HSE06 gives a Sc-on-Hf substitution neighboring Cu at an interstitial site in monoclinic hafnium oxide (charge +1, spin 1/2, about C1 symmetry, nucleus: O with 1 Cu at 1.91 Å, 2 Hf at 2.11 to 2.18 Å and 1 Sc at 2.21 Å, 1.91 Å from the atom with the most spin) a ¹⁷O principal hyperfine coupling constant (smallest in magnitude) of -26.0 MHz, a ¹⁷O A-tensor eigenvalue of intermediate magnitude of -26.3 MHz, a principal component of A(¹⁷O) with the largest absolute value of -73.0 MHz and a core spin-polarisation contribution to A_iso(¹⁷O) of 12.3 MHz.
HSE06 predicts that an Al-on-Zr substitution neighboring a missing O atom in monoclinic zirconia (charge +2, spin 1/2, on the O site with 3 Zr at a mean 2.09 Å, about C1 symmetry, nucleus: O with 1 Al at 1.86 Å and 1 Zr at 2.15 Å, with the most spin) has a ¹⁷O principal hyperfine coupling constant (smallest in magnitude) of 70.8 MHz, a ¹⁷O A-tensor eigenvalue of intermediate magnitude of 74.0 MHz, a principal component of A(¹⁷O) with the largest absolute value of -302 MHz and a core spin-polarisation contribution to A_iso(¹⁷O) of 107 MHz.
HSE06 gives a C-on-Al substitution neighboring a La-on-Al substitution in α-alumina (space group R-3c) (charge -2, spin 1/2, about C1 symmetry, nucleus: O with 1 C at 1.43 Å and 3 Al at 1.89 to 2.07 Å, 1.43 Å from the atom with the most spin) a ¹⁷O principal hyperfine coupling constant (smallest in magnitude) of -2.11 MHz, a ¹⁷O A-tensor eigenvalue of intermediate magnitude of -3.70 MHz, a principal component of A(¹⁷O) with the largest absolute value of -32.6 MHz and a core spin-polarisation contribution to A_iso(¹⁷O) of 5.83 MHz.
HSE06 gives an Au-on-Hf substitution in HZO (HfZrO4) (space group Pc) (polar orthorhombic phase, Hf and Zr in alternate (001) planes, charge -2, spin 1/2, about C1 symmetry, nucleus: O with 1 Zr at 2.07 Å, 1 Hf at 2.08 Å and 1 Au at 2.09 Å, 2.09 Å from the atom with the most spin) a ¹⁷O principal hyperfine coupling constant (smallest in magnitude) of -48.7 MHz, a ¹⁷O A-tensor eigenvalue of intermediate magnitude of -49.1 MHz, a principal component of A(¹⁷O) with the largest absolute value of -100 MHz and a core spin-polarisation contribution to A_iso(¹⁷O) of 13.7 MHz.
HSE06 predicts that an Al-on-Ge substitution neighboring an Al-on-Ge substitution in rutile germanium dioxide (charge -1, spin 1/2, about Cs symmetry, nucleus: O with 2 Ge at 1.86 to 1.87 Å and 1 Al at 1.87 Å, 2.65 Å from the atom with the most spin, mean of 2 alike) has a ¹⁷O principal hyperfine coupling constant (smallest in magnitude) of 1.23 MHz, a ¹⁷O A-tensor eigenvalue of intermediate magnitude of 1.32 MHz, a principal component of A(¹⁷O) with the largest absolute value of -12.2 MHz and a core spin-polarisation contribution to A_iso(¹⁷O) of 3.49 MHz.
HSE06 gives Fe on Ga's site next to Zn on Ga's site in β-Ga2O3 (space group C2/m) (charge -1, spin 5/2, on the Ga site with 4 O at a mean 1.84 Å and the Ga site with 6 O at a mean 2.00 Å, about C1 symmetry, nucleus: O with 1 Fe at 1.88 Å, 1 Ga at 1.89 Å and 1 Zn at 1.93 Å, 1.88 Å from the atom with the most spin) a ¹⁷O principal hyperfine coupling constant (smallest in magnitude) of -9.08 MHz, a ¹⁷O A-tensor eigenvalue of intermediate magnitude of -13.3 MHz, a principal component of A(¹⁷O) with the largest absolute value of -18.8 MHz and a core spin-polarisation contribution to A_iso(¹⁷O) of 5.50 MHz.
HSE06 predicts that a B-on-Si substitution neighboring a P-on-Si substitution in zircon-type hafnium silicate (charge +1, spin 1/2, about Cs symmetry, nucleus: O with 1 B at 1.62 Å and 2 Hf at 2.32 to 2.36 Å, with the most spin) has a ¹⁷O principal hyperfine coupling constant (smallest in magnitude) of 74.0 MHz, a ¹⁷O A-tensor eigenvalue of intermediate magnitude of 74.5 MHz, a principal component of A(¹⁷O) with the largest absolute value of -311 MHz and a core spin-polarisation contribution to A_iso(¹⁷O) of 109 MHz.
HSE06 gives an Al-on-Si substitution neighboring Na at an interstitial site in alpha-quartz silica (charge -1, spin 1/2, about C1 symmetry, nucleus: O with 2 Si at 1.59 to 1.73 Å and 1 Na at 2.43 Å, 1.73 Å from the atom with the most spin) (remark: this charge is never the stable one) a ¹⁷O principal hyperfine coupling constant (smallest in magnitude) of -24.1 MHz, a ¹⁷O A-tensor eigenvalue of intermediate magnitude of -24.3 MHz, a principal component of A(¹⁷O) with the largest absolute value of -32.0 MHz and a core spin-polarisation contribution to A_iso(¹⁷O) of 1.37 MHz.
HSE06 gives a Zn-on-Mg substitution in B1 magnesium oxide (charge +1, spin 1/2, about D2h symmetry, nucleus: O with 6 Mg at 2.08 to 2.12 Å, 3.0 Å from the atom with the most spin, mean of 4 alike) a ¹⁷O principal hyperfine coupling constant (smallest in magnitude) of 1.16 MHz, a ¹⁷O A-tensor eigenvalue of intermediate magnitude of 1.18 MHz, a principal component of A(¹⁷O) with the largest absolute value of -4.11 MHz and a core spin-polarisation contribution to A_iso(¹⁷O) of 1.40 MHz.